First-principles data

With DFT-r2SCAN, we obtain for Sb segregated at the SiO₂/Si(110) interface on the Si site, abrupt interface model (1.59×10¹⁴ cm⁻²) (remark: a nearly equal site gives another shift; includes band bending; an idealized interface; this method failed its lab check) a potential step from the dopant (rise of SiO2's bands against Si's) of -0.64 eV.